| Formula | Symmetry | System | Theory | E<sub>vac</sub> − E<sub>F</sub> [eV] |
|---|---|---|---|---|
| Pd<sub>5</sub>Sn | C2/m | (100) facet, 12.4 Å thick film | HSE06 | 4.64 |
| Pd3Zn2Al2 | R-3m | (0001) surface, 13.6 Å film | PBEsol | 4.30 |